First-principles data

Formula & Space group & Case & Theory & Result \\
\hline
ordered Ba$_{0.5}$Sr$_{0.5}$F & R$\bar{3}$m, #166 & - & PBEsol & E$_{f}$ -2.89 eV/atom \\
SrNiSi & P4/nmm, #129 & - & LDA & E$_{f}$ -0.56 eV/atom \\
Ta$_{2}$VSi$_{2}$Ge & Cmmm, #65 & - & vdW-DF-cx & mean density of states in a window of roughly ±0.2 eV centred on E$_{F}$ 0.529 states/eV per atom \\
In$_{2}$GaP$_{3}$ & P3m1, #156 & -0.75% biaxial strain in the (0001) plane & GW (G0W0 from PBE) & calculated direct gap E$_{g}$,dir 1.153 eV \\
MgGa2SeSTe2 & P1 & - & PBEsol+D3(BJ) & E$_{mix}$ (ref. MgGa$_{2}$S$_{2}$Te$_{2}$ and MgGa$_{2}$Se$_{2}$Te$_{2}$, both C2) 0.788 meV atom⁻¹ \\
Hf$_{4}$Au$_{4}$InGa$_{3}$ & P$\bar{4}$3m, #215 & - & PBEsol & polycrystalline P-wave velocity 4.095 km/s; S-wave velocity of the polycrystalline material 2.127 km/s; θ$_{D}$^el 259.8 K \\
Rb$_{2}$HgGeSe$_{4}$ & I$\bar{4}$2m, #121 & -0.5% biaxial strain in the (100) plane & TASK & calculated bandgap 2.40 eV \\
CN & Pnnm, #58 & +0.5% biaxial strain in the (010) plane & HSE06 & calculated direct gap E$_{g}$,dir 5.976 eV \\